Computed values

dissociation of adsorbed BHCl₂ into adsorbed BHCl and Cl on Rh(100); harmonic transition-state theory on rev-vdW-DF2 (remark: this method missed its lab check on barriers; further bonds break past the saddle); log10(k_1/s⁻¹), forward step, T = 200 °C 12.7; log10(k_1/s⁻¹), forward step, T = 300 °C 12.7; log10(k_1/s⁻¹), forward step, T = 400 °C 12.7; log10 of the backward rate constant in site⁻¹ s⁻¹ at 300 °C and unit coverages 8.0; log10 of the probability of reaction per surface impingement from the gas at 300 °C 0.0
amorphous 2:1:3 indium-gallium-zinc oxide, O atom (bonded to 1 In and 3 Zn at 1.90 to 2.11 Å), non-defective cell, melt-quench realization 6; r²SCAN with semicore states (remark: such values missed their lab check; a learned potential made the glass); electric quadrupole coupling constant C_Q of the O-17 nucleus -2.94 MHz
(101) face of α-cristobalite (SiO₂) bearing 4.9 single silanols (≡Si–OH) per square nanometre, reaction O-Si(NMe2)3* + H2O → O-Si(NMe2)2(OH)* + HNMe2 (co-reactant's ligand exchange; following O-H* + Si(NMe2)4 → O-Si(NMe2)3* + HNMe2; the grafted Si is bonded to one O of the surface), 1.63 nm² surface cell; RPBE//r²SCAN+rVV10 (remark: not checked against measurements); adsorption energy prior to reaction (negative values indicate binding) -0.33 eV; ΔE_rxn (separated reactants → separated products) -0.83 eV; reaction energy from separated reactants to separated products at the most favorable site found -1.08 eV; net energy change for adsorption plus surface reaction, starting from separated reactants and excluding product desorption -0.72 eV; energy of desorption of the volatile reaction product -0.11 eV
amorphous indium zinc oxide with an atomic In:Zn ratio of 1:2, O atom (bonded to 4 Zn at 1.97 to 2.03 Å), non-defective cell, melt-quench realization 4; r²SCAN with semicore states (remark: such values missed their lab check; a learned potential made the glass); electric quadrupole coupling constant C_Q of the O-17 nucleus -2.28 MHz
zinc-blende InSb in F-43m, Br on Sb's site; HSE06; nearest-neighbour distance d_NN of Br (neighbour: In), charge +2 2.96 Å; distance of the Br atom from the lattice site, charge +2 0.12 Å
monoclinic HfO₂, silicon dopant on a hafnium site neighboring a tungsten dopant on a hafnium site, charge +1, C1 symmetry, local vibrational mode: the 2nd highest of 2, mainly a stretch of O-Si; r2SCAN; normalized kinetic energy distribution (KED) weight in the mode for a neighboring O atom 1.66 Å away from the defect's Si 0.59; fraction of the mode's kinetic energy localized on the defect's Si atom 0.24; normalized kinetic energy distribution (KED) weight in the mode for a neighboring O atom 1.71 Å away from the defect's Si 0.05
a-WO₃, one Ar atom, bottleneck of one cell, d(center–nearest atom) = 3.4 Å in the unperturbed host, guest–host d_min = 3.40 Å for Ar···O; transition-state theory on r²SCAN+rVV10 (remark: not checked against measurements; a learned potential made the glass; its cells are open ones, with large voids; one of the path's saddles is unconfirmed, so the barrier may be too low; uncertain by an order of magnitude or more; a real film may be far more permeable); log10 of that cell's dilute-gas permeability in mol/(m s Pa) at 200 °C -11.5; log10 of that cell's dilute-gas permeability in mol/(m s Pa) at 400 °C -11.8
H interstitial near the amorphous HfO₂/monolayer WS₂ interface, 0.4 Å into the monolayer WS2 from interface 2, bonded to 1 O at charge +1, bonded to 1 Hf at charge -1, Fermi level at the VBM of monolayer WS2, against H2 molecules; r²SCAN+rVV10 (remark: one site in one model; not checked against measurements); formation energy, charge state +1 -1.90 eV; formation energy, charge state 0 2.42 eV; formation energy, charge state -1 2.69 eV